{"compound": "hafnium nickel beryllium silicide HfNi₄Be₂Si₂", "space_group": "P4/mmm", "method": "r²SCAN", "magnetization M [μB/atom]": 0.00}
{"compound": "beta-MgPd₃", "space_group": "Pm3̄m", "method": "r²SCAN", "magnetization M [μB/atom]": 0.00}
{"compound": "Hf2Ta4N3", "space_group": "P42/mnm", "method": "r²SCAN", "magnetization M [μB/atom]": 0.00}
{"compound": "HfVCr intermetallic", "space_group": "Imma", "method": "r²SCAN", "magnetization M [μB/atom]": 0.00}
{"compound": "niobium nitride Nb₃N₂", "space_group": "R3̄c", "method": "r²SCAN+rVV10", "magnetization M [μB/atom]": 0.00}
{"compound": "Fe₅Co₄Al intermetallic", "space_group": "P4/mmm", "method": "r²SCAN", "magnetization M [μB/atom]": 2.11}
{"compound": "LiZr3O", "space_group": "Pm-3m", "method": "r²SCAN", "magnetization M [μB/atom]": 0.00}
{"compound": "Nb₂PS", "space_group": "Imm2", "method": "r²SCAN", "magnetization M [μB/atom]": 0.00}
{"compound": "NiAs-type vanadium monotelluride", "method": "r²SCAN+rVV10", "magnetization M [μB/atom]": 0.00}
{"compound": "zinc manganese oxide Zn₂MnO₃", "space_group": "Pmc2₁", "method": "r²SCAN", "magnetization M [μB/atom]": 0.00}
{"compound": "CaCo2O4", "space_group": "Pmmn", "method": "GGA-PBEsol", "magnetization M [μB/atom]": 0.00}
{"compound": "Ni₂TiIn intermetallic", "space_group": "Fm3̄m", "method": "GGA-PBEsol", "magnetization M [μB/atom]": 0.00}
{"compound": "Hf2BSb", "space_group": "P63/mmc", "method": "r²SCAN", "magnetization M [μB/atom]": 0.00}
{"compound": "In₂BrCl", "space_group": "Pmc2₁", "method": "r²SCAN+rVV10", "magnetization M [μB/atom]": 0.00}
{"compound": "Hf2Ti2C3N", "space_group": "R3m", "method": "r²SCAN", "magnetization M [μB/atom]": 0.00}
{"compound": "iron monoaluminide", "space_group": "P4/mmm", "method": "r²SCAN", "magnetization M [μB/atom]": 0.00}